Calculated properties

Calculations on monoclinic Hf₂Ti₃Si₄ in P2₁/c, No. 14 with r²SCAN yield a calculated band gap of 0.0 eV.
With HSE, we obtain for FeOCl-type ZrNBr a calculated band gap of 2.9 eV.